When a magnesium dopant on a silicon site adjacent to a sulfur dopant on an oxygen site in low quartz (silica) (charge +1, spin 1/2, about C1 symmetry, nucleus: O with 1 Si at 1.59 Å and 1 Mg at 1.86 Å, 2.53 Å from the atom with the most spin) is calculated with HSE06 (remark: this charge is never the stable one), the net p-electron spin within the atom's projector augmented-wave sphere is 0.100 electrons.

When the recoil ejection of HfCl from the surface of rearranged form of bare monoclinic HfO2(001), then modified (added HCl: 5.7 per nm²) (HfCl given 15.44 eV along the outward surface normal as one unit, bound by 5 Hf-O and 1 Hf-Cl bonds, Hf 2.21 Å beneath the top atom, 1.06 nm² cell, T = 0 K, one MD run, leaving fragment counted as the kicked atoms and any ligands that stayed on them, without those that detached) is calculated with r2SCAN molecular dynamics (remark: may be off, as the trajectory didn't conserve energy well), the rise of the leaving fragment at t = 14.8 fs is 0.54 angstrom, the rise of the leaving fragment at t = 29.8 fs is 1.03 angstrom, the rise of the leaving fragment at t = 46.3 fs is 1.51 angstrom, the rise of the leaving fragment at t = 65.8 fs is 2.01 angstrom, the rise of the leaving fragment at t = 89.49 fs is 2.52 angstrom and the rise of the leaving fragment at t = 117.97 fs is 3.01 angstrom.